crystal; symmetry; system; method; remark; result; experiment
rhombohedral Al2Ga2As3Sb; R3m; Va_Al^0 (next to 1 As and 3 Sb), 32-atom cell; PW91; doubtful; "total spin magnetic moment of the cell 0.001 μB; largest on-site spin moment 0.000 μB"; -
orthorhombic PtSi (010); -; 7.3 Å film; PW91; doubtful: it includes the strain energy of another functional's geometry; E_surf 1.5 J m⁻²; -
ZrO2; P42/nmc; (100) surface, 5.4 Å film; PBE; -; calculated band gap E_g 2.6 eV; bulk ZrO2 (tetragonal, P42/nmc): band gap 5.8 eV
cubic FeRuSr2O6; Fm-3m; -; r2SCAN; "not the ground state; doubtful: the cell isn't fully relaxed"; "DOS within ~0.4 eV of E_F 0.614 states/eV per atom; spin polarisation near the Fermi level 16.52 %; largest on-site spin moment 4.005 μB"; -
trigonal Cd6SSe2Te3; P3m1; Se_Te^0 (site 3 of 3), 36-atom cell, from the pure elements; WC; doubtful: it includes the strain energy of another functional's geometry; defect formation enthalpy ΔH_f -0.4 eV; -
trigonal Al3CuTi (11-20); P3m1; 4.2 Å film; PBE; -; work function 4.2 eV; -
tetrataenite (FeNi); -; (110) face, 7.0 Å film; PBE; doubtful: it includes the strain energy of another functional's geometry; E_surf 2.6 J m⁻²; -
trigonal Li3Cl2Br; P3m1; F_i^0, 36-atom cell; PBE; doubtful: the moment doesn't fit the electron count, so bands are partly filled on this k-mesh; "total spin magnetic moment of the cell 0.783 μB; largest on-site spin moment 0.205 μB"; -
trigonal VTaC; P3m1; -; PBEsol; -; mean atomic volume 12 Å^3/atom; -
MnPtSb; F-43m; (110) surface, 11.0 Å film; PBE; -; "mean nearest-neighbor separation 2.643 Å; separation of the film's two opposite outermost atomic planes 9.220 Å; shortest interatomic distance 2.536 Å"; -
trigonal Al2GaP3 (11-20); P3m1; 7.7 Å film; revPBE; -; ionization potential (IP) 5.5 eV; -
cubic LaB6; Pm-3m; La_i^0, 28-atom cell, La-rich; RPBE; doubtful: it includes the strain energy of another functional's geometry; defect formation enthalpy ΔH_f 11.4 eV; -
cubic InY3P4; Pm-3m; -; LDA; -; DOS within ~0.4 eV of E_F 0.250 states/eV per atom; -
rhombohedral Bi2TeI; R-3m; P_Te, 1 in 8; r2SCAN+D3(BJ)-ATM; -; "calculated widest gap in the density of states around E_F 0.487 eV; calculated E_LUMO − E_HOMO 0.000 eV"; -
Cr3Te2Se; P-6m2; -; PBEsol; -; net magnetization 2.0 Bohr magnetons per atom; -
trigonal Sn3SrBa2O9; P-3m1; -; PBE; -; calculated band gap E_g 0.5 eV; -
Ga2AsSb; P3m1; (11-20) surface, 8.4 Å film; vdW-DF2; -; calculated direct band gap 0.967 eV; bulk GaAs0.5Sb0.5 (alloy, F-43m): band gap 0.81 eV
Pb3SnO4; Pm; sheet, 2 layers; PBE+D3(BJ); -; cleaving energy 0.5 J m⁻²; -
orthorhombic ZnMgF4 (100); Cmmm; 6.5 Å film; HSE06@PBE; -; calculated direct band gap 7.222 eV; -
trigonal ScGe2SbSe5; P3m1; two-dimensional crystal, 1 layer; vdW-DF-cx; doubtful; E_vac − E_CBM 4.1 eV; -
rock-salt CsCl (110); Fm-3m; 4.9 Å film; PBEsol; -; E_surf 0.2 J m⁻²; -
rhombohedral Ga2TeSe; R3m; -; PBE+D3(BJ); -; "unit-cell parameter a 3.936 Å; unit-cell edge length c 24.16 Å; mass per unit volume 5.317 g/cm3; mean nearest-neighbor separation 2.512 Å; avg. interlayer spacing 8.053 Å"; -
tetragonal rutile VO2 (100); -; 6.9 Å film; PBEsol; -; "DOS within ~0.2 eV of E_F 0.412 states/eV per atom; spin polarisation near the Fermi level 93.32 %; largest on-site spin moment 1.425 μB"; -
orthorhombic Sr4BaO5; Immm; Va_O^0 (site 2 of 3), 30-atom cell; PBEsol; -; "average outward relaxation of the first-neighbor shell around the defect 0.098 Å; largest displacement magnitude among host-lattice atoms 0.121 Å"; -